Computed values

We ran DFT-r2SCAN on In2Cu2Ni2ZrHf (space group P-4m2) and found that its Cu 3d orbital occupancy per atom is 9.7, its mean energy of the filled copper 3d states measured from the Fermi level is -3.48 eV, its In 5s orbital occupancy per atom is 1.1, its mean energy of the filled indium 5s states measured from the Fermi level is -6.75 eV, its In 5p orbital occupancy per atom is 2.7 and its mean energy of the filled indium 5p states measured from the Fermi level is -3.18 eV. When intermetallic MgFe2Rh4Al (space group P4/mmm) is calculated with DFT-r2SCAN, the Fe 3d orbital occupancy per atom is 6.4, the mean energy of the filled iron 3d states measured from the Fermi level is -3.90 eV, the Rh 4d orbital occupancy per atom is 8.5, the mean energy of the filled rhodium 4d states measured from the Fermi level is -2.80 eV, the Al 3p orbital occupancy per atom is 2.3 and the mean energy of the filled aluminum 3p states measured from the Fermi level is -3.91 eV. When Cr6CN3 (space group P1) is calculated with DFT-r2SCAN, the Cr 3d orbital occupancy per atom is 4.7, the mean energy of the filled chromium 3d states measured from the Fermi level is -2.89 eV, the C 2p orbital occupancy per atom is 3.4, the mean energy of the filled carbon 2p states measured from the Fermi level is -4.42 eV, the N 2p orbital occupancy per atom is 4.2 and the mean energy of the filled nitrogen 2p states measured from the Fermi level is -5.76 eV. We ran DFT-r2SCAN on calcium indium niobium oxide (CaInNbO5) (space group C2/c) and found that its In 5s orbital occupancy per atom is 0.6, its normalized first moment of the occupied In 5s projected density of states about the VBM is -4.93 eV, its In 5p orbital occupancy per atom is 0.7, its normalized first moment of the occupied In 5p projected density of states about the VBM is -2.90 eV, its Nb 4d orbital occupancy per atom is 2.5 and its normalized first moment of the occupied Nb 4d projected density of states about the VBM is -3.54 eV. We ran DFT-r2SCAN on lanthanum ruthenium germanide (La6RuGe2) (space group P-62m) and found that its La 5d orbital occupancy per atom is 2.2, its mean energy of the filled lanthanum 5d states measured from the Fermi level is -1.70 eV, its La 4f orbital occupancy per atom is 0.2, its mean energy of the filled lanthanum 4f states measured from the Fermi level is -1.40 eV, its Ru 4d orbital occupancy per atom is 7.3 and its mean energy of the filled ruthenium 4d states measured from the Fermi level is -2.08 eV. We ran DFT-r2SCAN on strontium gallium rhodium oxide (Sr2GaRhO5) (space group Cmc21) and found that its Ga 4s orbital occupancy per atom is 0.5, its normalized first moment of the occupied Ga 4s projected density of states about the VBM is -6.79 eV, its Ga 4p orbital occupancy per atom is 0.7, its normalized first moment of the occupied Ga 4p projected density of states about the VBM is -4.75 eV, its Rh 4d orbital occupancy per atom is 7.4 and its normalized first moment of the occupied Rh 4d projected density of states about the VBM is -2.26 eV. When cesium manganese vanadium oxide (Cs3Mn3V4O16) (space group P-1) is calculated with r2SCAN+U, the O 2p orbital occupancy per atom is 4.9 and the normalized first moment of the occupied O 2p projected density of states about the VBM is -3.29 eV. We ran DFT-r2SCAN on Sc4BSe3 (space group Cmmm) and found that its Sc 3d orbital occupancy per atom is 1.8, its mean energy of the filled scandium 3d states measured from the Fermi level is -2.90 eV, its B 2p orbital occupancy per atom is 2.9, its mean energy of the filled boron 2p states measured from the Fermi level is -1.43 eV, its Se 4p orbital occupancy per atom is 4.8 and its mean energy of the filled selenium 4p states measured from the Fermi level is -4.54 eV. We ran r2SCAN+rVV10 on intermetallic KSrHgBi (space group F-43m) and found that its K 3p orbital occupancy per atom is 6.0, its normalized first moment of the occupied K 3p projected density of states about the VBM is -14.38 eV, its Hg 5d orbital occupancy per atom is 10, its normalized first moment of the occupied Hg 5d projected density of states about the VBM is -7.08 eV, its Bi 6s orbital occupancy per atom is 1.8 and its normalized first moment of the occupied Bi 6s projected density of states about the VBM is -9.70 eV. When cobalt nickel arsenide (CoNi2As4) (space group C2/m) is calculated with DFT-r2SCAN, the Co 3d orbital occupancy per atom is 8.0, the mean energy of the filled cobalt 3d states measured from the Fermi level is -2.14 eV, the Ni 3d orbital occupancy per atom is 8.8, the mean energy of the filled nickel 3d states measured from the Fermi level is -2.54 eV, the As 4s orbital occupancy per atom is 1.7 and the mean energy of the filled arsenic 4s states measured from the Fermi level is -11.43 eV. We ran r2SCAN+rVV10 on manganese rhodium telluride (MnRh2Te4) (space group Fd-3m) and found that its Mn 3d orbital occupancy per atom is 5.5, its normalized first moment of the occupied Mn 3d projected density of states about the VBM is -3.21 eV, its Rh 4d orbital occupancy per atom is 8.3, its normalized first moment of the occupied Rh 4d projected density of states about the VBM is -2.50 eV, its Te 5s orbital occupancy per atom is 1.8 and its normalized first moment of the occupied Te 5s projected density of states about the VBM is -11.44 eV. We ran DFT-r2SCAN on lanthanum titanium sulfide (La6Ti3S14) (space group P3) and found that its La 5d orbital occupancy per atom is 1.7, its La 4f orbital occupancy per atom is 0.2, its normalized first moment of the occupied La 4f projected density of states about the VBM is -2.88 eV, its Ti 3d orbital occupancy per atom is 2.6, its normalized first moment of the occupied Ti 3d projected density of states about the VBM is -3.32 eV and its S 3p orbital occupancy per atom is 4.6.